Computed values

r²SCAN molecular dynamics predicts that one impact of a neutral 15 eV Ar atom on amorphous SiO2 with Si-CH3 at a density of 4.1 nm⁻² (impinging along the normal 0.1 Å from the centre of the widest gap in the top atoms, path 1.83 Å from O at depth 1.7 Å and 1.53 Å from O at depth 2.5 Å below the top, 0 K substrate) (remark: one trajectory, not a mean; a learned potential made the glass) has a max. Ar depth relative to the highest host atom (positive below, negative above) of 2.34 Å, a smallest projectile–H internuclear distance during the collision of 2.73 Å, a smallest projectile–O internuclear distance during the collision of 1.98 Å and a smallest projectile–Si internuclear distance during the collision of 1.92 Å. r²SCAN molecular dynamics predicts that one impact of a neutral 15 eV Ar atom on monolayer of WSe2 (incident along the normal, aimed at a point 0.1 Å from the highest atom, which is Se, on a line that passes 0.10 Å from Se at the top and 1.81 Å from W 1.7 Å below the top, slab at 0 K) (remark: one trajectory, not a mean) has a max. Ar depth relative to the highest host atom (positive below, negative above) of -1.53 Å, a smallest projectile–Se internuclear distance during the collision of 1.75 Å, a maximum recoil energy of any Se target atom of 7.48 eV and a maximum recoil energy of any W target atom of 1.92 eV.